Simulation summary

- amorphous InGaZnO4 (cooled at 3 K/ps), O atom (neighbours Zn at 2.02 Å (which has 4 O), In at 2.07 Å (6 O), Zn at 2.10 Å (5 O), In at 2.12 Å (5 O)), defect-free, quenched sample 6, 1 eV broadening, energy scale calibrated to ZnO's measured peak: r²SCAN with a full core hole (remark: such values missed their lab check; a learned potential made the glass) onset of the O K-edge absorption (where the cross-section reaches 0.25 Mb) 531.49 eV, centroid of the O K-edge absorption (over 528 to 548 eV) 538.94 eV, peak energy of the O K-edge absorption (1st of 5 peaks) 532.8 eV, peak energy of the O K-edge absorption (2nd of 5 peaks) 534.0 eV, peak energy of the O K-edge absorption (3rd of 5 peaks) 536.3 eV, peak energy of the O K-edge absorption (4th of 5 peaks) 540.8 eV